{"compound": "loss of one H atom from adsorbed CH₃C to the surface, forming CH₂C* and H*, on Al-terminated Al₃Ti(110)", "method": "rev-vdW-DF2", "remark": "this method missed its lab check", "ETS − EIS, with the adsorbed reactant as initial state [eV]": 0.68}
{"compound": "monoclinic InGaZnO₄ (IGZO)", "space_group": "No. 10", "system": "zinc-on-gallium antisite complexed with a substitutional lithium impurity at the zinc site (ZnGa–LiZn), ordered cation arrangement, most stable geometry at each charge q", "method": "HSE06 hybrid DFT", "remark": "not checked against measurements", "trace of the relaxation volume tensor for q = +1, EF at the VBM [Å³]": 6.4, "Ω_rel for q = +1 with EF at the conduction-band minimum [Å³]": 10.1}
{"compound": "the reaction Ti(CH3)Cl3* → Ti(CH2)Cl3* + H* on Si-terminated C54-TiSi2(111)", "method": "optB88-vdW//rev-vdW-DF2", "remark": "the same calculation in rev-vdW-DF2 missed its lab check", "ETS − EIS, with the adsorbed reactant as initial state [eV]": 1.08, "transition-state energy relative to the gas-phase reactant [eV]": -0.06}
{"compound": "aqueous cleavage of the Si-N bond of SiCl(OH)2-NHSiH3 (a cluster model of nitride with leftover Cl) by acid hydrolysis with H3O⁺", "system": "extra explicit waters: 3, etchant: 1 M, mechanism: associative, path: alternative to the lowest found", "method": "PBE0-D3(BJ)/SMD//B3LYP-D4", "remark": "this method missed its lab check; ωB97M-V's Si-N barriers are far below those from measured etch rates", "free energy of activation ΔG_act (25 °C, max. rise from reactants or any prior minimum) [kJ/mol]": 68.9}
{"compound": "amorphous InGaZnO_x (In/Ga/Zn molar ratio 2/1/3)", "system": "Ga atom (bonded to 4 O at 1.83 to 1.88 Å), sample 1, generated by quenching, no defect introduced", "method": "r²SCAN with semicore states", "remark": "such values missed their lab check; a learned potential made the glass", "C_Q(⁷¹Ga) [MHz]": -21.9}
{"compound": "short-circuited Pt(001)/BaTiO₃(001)/Pt(001) capacitor with a tetragonal P4mm film", "system": "17 cation planes thick, ending in TiO2, at -3% biaxial strain, fcc Pt strained to fit the film, abrupt single-domain model, planes counted from the interface that the polarization points away from", "method": "r²SCAN+rVV10", "remark": "not checked against measurements", "average cation charge from Bader analysis in cation layer 13 [e]": 2.27, "average cation charge from Bader analysis in cation layer 14 [e]": 1.56, "average cation charge from Bader analysis in cation layer 15 [e]": 2.27, "average cation charge from Bader analysis in cation layer 16 [e]": 1.55, "average cation charge from Bader analysis in cation layer 17 [e]": 2.12}
{"compound": "AlMe3 adsorbed on AlN(10-10), with one OH on each top Al and one H on each top N", "system": "molecular adsorption, coverage 1.08 nm⁻²", "method": "ωB97M-V//r²SCAN+rVV10", "remark": "not checked against measurements; counts from the monomer, though the vapour can be largely dimers; the surface is metastable, as it has a lower form", "binding energy to the surface (negative if bound) [eV]": -1.40}
{"compound": "gas-phase reaction Hf(CH3)2Cp2 + Si(OH)(NH2)3 → Hf(OSi(NH2)3)(CH3)2Cp + CpH", "system": "second reactant: a molecular model of a silanol on nitride; surface modeled: silicon nitride", "method": "PW6B95-D3(BJ)//ωB97X-D3(BJ)", "remark": "not checked against measurements", "enthalpy change from reactants to products at 298 K [kJ/mol]": 3.1}
{"compound": "a Ga dangling bond (backed by three As) near the interface of HfO2 on GaAs(110)", "system": "1.0 Å into the GaAs from interface 2, the lower (110) face of GaAs against HfO2, total charge 0, reaction: Ga• + H2 → Ga-H + H", "method": "r²SCAN+rVV10", "remark": "one path at one site in one model; the released atom ends up bonded, not free; not checked against measurements", "Ea (forward) [eV]": 0.53, "activation energy for the reverse reaction, Ea,r [eV]": 0.56, "total-energy change from initial to final state [eV]": -0.03}
{"compound": "Ru(C6H6)(chd) adsorbed on Ru(0001) precovered with 7.5 O per nm²", "system": "1.59 nm² cell, chd: 1,3-cyclohexadiene", "method": "optB88-vdW//rev-vdW-DF2", "remark": "the same calculation in rev-vdW-DF2 missed its lab check on clean surfaces", "ΔE_ads (negative for stable adsorption) [eV]": -1.38, "adsorption energy penalty vs. the clean surface (positive = weaker binding) [eV]": 0.27}
{"compound": "gas-phase dissociation SiF(OEt) → SiF + OEt", "method": "CCSD(T)//ωB97X-D3(BJ)", "remark": "not checked against measurements; a structure keeps a stray imaginary mode", "bond dissociation energy (BDE) at 0 K [eV]": 5.02}
{"compound": "a-Si₃N₄ with 4.3 NH₂/nm² and 4.3 NH/nm²", "system": "reaction N-H* + Ru(EtCp)2 → N-Ru(EtCp)* + EtCpH (Ru(EtCp)2 = bis(ethylcyclopentadienyl)ruthenium) at a full inhibitor layer of butylamine (bound by BuNH2 → C4H11N*; 1.7 per nm²), 1.16 nm² supercell", "method": "r²SCAN+rVV10", "remark": "not checked against measurements; an unconfirmed saddle; its edge-sharing tetrahedra may be unusually reactive; one patch of a glass that a learned potential made; the slab has a lower form", "transition-state energy referenced to the reactants at infinite separation [eV]": 1.53, "activation energy from the adsorbed state [eV]": 2.64, "inhibitor-induced shift in transition-state energy (inhibited minus uninhibited surface, each at its best site) [eV]": -0.08}
{"compound": "gas-phase reaction Rh(iPr-amd)(C2H4)2 + H2 → RhH(C2H4)2 + HiPr-amd", "system": "iPr-amd: N,N'-diisopropylacetamidinato", "method": "transition-state theory on CCSD(T)//PBE0-D3(BJ)", "remark": "not checked against measurements; the saddle lies below the separated products; oxidative addition wasn't searched", "common logarithm of the pseudo-unimolecular rate constant in s⁻¹ at 200 °C with the co-reactant at 100 Pa": -5.0, "common logarithm of the pseudo-unimolecular rate constant in s⁻¹ at 300 °C with the co-reactant at 100 Pa": -3.5, "common logarithm of the pseudo-unimolecular rate constant in s⁻¹ at 400 °C with the co-reactant at 100 Pa": -2.5}
{"compound": "zinc-blende boron phosphide", "space_group": "No. 216", "system": "substitutional silicon impurity at the phosphorus site (SiP), charge -1, defect conc. 1E20 cm-3, w/o free-carrier scattering", "method": "HSE06 (partly with r²SCAN force constants) + T-matrix and Boltzmann transport", "remark": "the same calculation in r2SCAN missed its lab check on dopants that give free carriers; the change in the bonds probably reaches beyond the atoms calculated", "mode-averaged phonon-defect scattering rate at ν = 1.5 THz [ns⁻¹]": 0.0017, "mode-averaged phonon-defect scattering rate at ν = 2 THz [ns⁻¹]": 0.0053, "mode-averaged phonon-defect scattering rate at ν = 3 THz [ns⁻¹]": 0.026, "mode-averaged phonon-defect scattering rate at ν = 4 THz [ns⁻¹]": 0.085, "mode-averaged phonon-defect scattering rate at ν = 6 THz [ns⁻¹]": 0.86, "mode-averaged phonon-defect scattering rate at ν = 8 THz [ns⁻¹]": 6.9}
{"compound": "free-standing ZrO₂ slab (parent phase: antipolar orthorhombic Pbca, orientation: (001), cation layers: 6)", "system": "orientation referred to a 10.1 Å × 5.3 Å × 5.1 Å cell, in-plane strain εxx = εyy = -3%, uncovered faces", "method": "one-shot HSE06 on r²SCAN+rVV10 orbitals and geometries", "remark": "this method missed its lab check; the k-mesh can miss a band edge", "ionization energy (IE) from the bulk VBM to the mean vacuum level of the two faces [eV]": 7.85}
{"compound": "O₂/a-HfO₂ with 6.7 surface OH groups per nm²", "system": "molecular adsorption, coverage 0.84 nm⁻²", "method": "RPBE-D3//r²SCAN+rVV10", "remark": "not checked against measurements; one small patch, and a learned potential made the glass", "binding energy to the surface (negative if bound) [eV]": -0.16}
{"compound": "gaseous WO(NH2)2", "system": "name: diamidooxotungsten", "method": "ωB97X-D3(BJ)", "Hirshfeld atomic charge of W [e]": 0.43, "Hirshfeld atomic charge of O [e]": -0.34, "Hirshfeld fragment charge of each amide (NH2) ligand [e]": -0.04}
{"compound": "a-Hf₂Si₂O₅N₂", "system": "reaction Hf-O + H2O → Hf-OH + H-O of one molecule with one Hf-O bond, lowest identified by screening such bonds", "method": "r²SCAN on r²SCAN+rVV10 geometries", "remark": "the same calculation in r2SCAN+rVV10 missed its lab check on reaction energies; a learned potential made the glass; the search is unsure in glasses with a metal; the attacked bond doesn't fully break", "product-state energy with the free molecule plus empty glass as the zero of energy (negative = more stable) [eV]": -2.14}
{"compound": "Si(OSiH₃)(OH)₂-F with aqueous solvation", "system": "before the bond indicated by the dash is attacked", "method": "B3LYP-D4/C-PCM", "Si–F_LG distance (LG: leaving group) [Å]": 1.611}
{"compound": "diamond cubic silicon", "space_group": "No. 227", "system": "substitutional yttrium dopant (YSi), q = +1, with off-site relaxation of the yttrium atom", "method": "r2SCAN meta-GGA", "remark": "rough, as its electronic state depends on the k-points; sensitive to a small gap between the defect's levels", "smallest eigenvalue of the on-site force-constant matrix of Y [eV/Å²]": 4.3, "middle eigenvalue of the on-site force-constant matrix of Y [eV/Å²]": 7.3, "on-site spring constant k_max of yttrium in the direction of greatest stiffness [eV/Å²]": 13.6}
{"compound": "hydroxyl-terminated hexagonal La₂O₃(0001) with a surface OH density of 10.0 nm⁻²", "system": "reaction O-H* + HfCl4 → O-HfCl3* + HCl (first ligand exchange), 1.20 nm² surface cell", "method": "HSE06-D3(BJ)//r²SCAN+rVV10", "remark": "not checked against measurements", "overall reaction energy at the best site found, separated reactants to separated products [eV]": -3.10}
{"compound": "Mo(OH)* + H* -> Mo* + H₂O* on molybdenum(110)", "method": "optB88-vdW//rev-vdW-DF2", "remark": "the same calculation in rev-vdW-DF2 missed its lab check; the saddle is only one stage's, and another may be higher; DFT didn't follow the whole path", "activation energy Ea (reference: reactants adsorbed separately) [eV]": 1.47}
{"compound": "initially bare Si0.5Ge0.5(100), with buckled dimers (p(2×2)), after adsorbing 13.1 F per nm²", "system": "removal of one surface atom as GeF4(g), 1.23 nm² surface cell", "method": "r²SCAN+rVV10", "remark": "not checked against measurements; a rebuilt layer, which a real surface needn't reach; an upper bound; one random arrangement of the alloy", "energy of removal at the most favourable site found, using surface ligands where any are needed [eV]": 4.97}
{"compound": "reaction Ir(cod)* → Ir* + cod* on Ir(211)", "system": "cod: 1,5-cyclooctadiene", "method": "optB88-vdW//rev-vdW-DF2", "remark": "the same calculation in rev-vdW-DF2 missed its lab check; only an estimate, as no saddle converged", "ETS − EIS, with the adsorbed reactant as initial state [eV]": 1.29}
{"compound": "CH₃CH(CH₃)CH₃/IrAl(110) with mixed Al/Ir termination", "method": "rev-vdW-DF2", "remark": "this method missed its lab check", "ΔE_ads (negative for stable adsorption) [eV]": -0.48, "energy of formation from CH₄(g) and H₂(g) [eV]": 1.41}
{"compound": "alpha-gallium oxide", "space_group": "No. 167", "system": "substitutional silicon impurity at the gallium site (SiGa), charge +1, defect conc. 1E20 cm-3, w/o free-carrier scattering", "method": "r²SCAN + T-matrix and Boltzmann transport", "remark": "this method missed its lab check on dopants that give free carriers", "average phonon-defect relaxation rate 1/τ at 1.5 THz, mass mismatch only [ns⁻¹]": 0.081, "average phonon-defect relaxation rate 1/τ at 2 THz, mass mismatch only [ns⁻¹]": 0.26, "average phonon-defect relaxation rate 1/τ at 3 THz, mass mismatch only [ns⁻¹]": 1.5, "average phonon-defect relaxation rate 1/τ at 4 THz, mass mismatch only [ns⁻¹]": 7.5, "average phonon-defect relaxation rate 1/τ at 6 THz, mass mismatch only [ns⁻¹]": 32, "average phonon-defect relaxation rate 1/τ at 8 THz, mass mismatch only [ns⁻¹]": 44}
{"compound": "W", "space_group": "Im-3m", "system": "interstitial I, most stable site, I next to 9 W, host W displaced off the lattice sites", "method": "r2SCAN meta-GGA", "I Bader charge [e]": -0.60, "volume of the I atom's Bader basin [Å³]": 17.7}
{"compound": "model structure 3 for the SiO₂-on-Si(001) system", "system": "Si atom (bonded to 1 O at 1.64 Å and 3 Si at 2.30 to 2.37 Å; bonded to the added O; 0.8 Å into the Si from the interface) at a Si dangling bond (backed by three Si, a centre of the Pb family) with added OH (charge 0; 0.3 Å into the Si from the interface) in a stack", "method": "PBEsol ΔSCF on HSE06 geometries", "remark": "atoms' shifts narrowly missed their lab check; one small model of the interface; includes a wider rearrangement of the stack; atoms move off their sites; the frozen core made Si's shifts 12% too large in test molecules", "ΔEB(Si 2p) referenced to the mean EB inside the Si without the defect [eV]": 0.47, "ΔE_init(Si 2p) relative to the mean binding energy inside the defect-free Si [eV]": 0.06, "contribution of final-state effects to ΔEB(Si 2p), measured from the mean EB inside the Si without the defect [eV]": 0.41}
{"compound": "gas-phase reaction HfF4(py) → HfF4 + pyridine", "system": "py: pyridine", "method": "PBE0-D3(BJ)", "remark": "not checked against measurements", "bond dissociation enthalpy at 298 K [kJ/mol]": 102.7, "ΔS_rxn at 298 K and 1 bar [J/(mol K)]": 146}
{"compound": "nitrogen incorporated in place of oxygen in an amorphous oxide of In, Ga and Zn in the atomic ratio 1:1:4", "system": "oxygen position formerly bound to zinc at 1.91, 1.95 and 1.96 Å and indium at 2.18 Å, Fermi level at the bottom of the conduction band, relative to half a molecule each of N₂ and O₂", "method": "HSE06 hybrid DFT", "remark": "a learned potential made the glass; not checked against measurements, and a related check on crystals missed; a single hole may be bound too weakly; one site in one model", "formation energy in charge state 0 [eV]": 4.93}
{"compound": "gas-phase reaction Pb(NMe2)2 → Pb(NMe2) + NMe2", "method": "ωB97M(2)//PBE0-D3(BJ)", "remark": "not checked against measurements", "bond dissociation enthalpy at 298 K [kJ/mol]": 197.8}
{"compound": "bare Cu(111)", "system": "reaction HfCl4 → HfCl3* + Cl* at a full inhibitor layer of 3-hexyne (bound by hexyne → C6H9* + ½ H2; 2.7 per nm²), 1.48 nm² cell", "method": "rev-vdW-DF2//r²SCAN+rVV10", "remark": "not checked against measurements; the inhibitors move aside, over an unknown barrier", "transition-state energy referenced to the reactants at infinite separation [eV]": -0.24, "activation energy from the adsorbed state [eV]": 0.41, "inhibitor-induced shift in transition-state energy (inhibited minus uninhibited surface, each at its best site) [eV]": 0.40, "energy change of reaction from isolated reactants to adsorbed products [eV]": -0.35}